inverse trirutile Mn2TeO6 (P42/mnm): calculated and measured properties

### Lattice constant c
| source | value | notes |
|---|---|---|
| GGA-PBEsol | 9.082 Å | calculated |
| PBE+U | 9.011 Å | calculated |
| expt. | 9.114 Å | trirutile, powder, X-ray diffraction |

### Density
| source | value | notes |
|---|---|---|
| GGA-PBEsol | 5.857 g/cm³ | calculated |
| r2SCAN+rVV10 | 5.74 g/cm³ | calculated |
| r²SCAN | 5.69 g/cm³ | calculated |
| GGA-PBE | 5.65 g/cm³ | calculated |
| r2SCAN+U | 5.61 g/cm³ | calculated |
| HSE | 5.65 g/cm³ | calculated |
| expt. | 5.69 g/cm³ | trirutile, powder, 293 K, pycnometry |
| expt. | 5.72 g/cm³ | trirutile, powder, X-ray density |

### Lattice constant a
| source | value | notes |
|---|---|---|
| PBE+U | 4.782 Å | calculated |
| GGA-PBEsol | 4.563 Å | calculated |
| expt. | 4.608 Å | trirutile, powder, X-ray diffraction |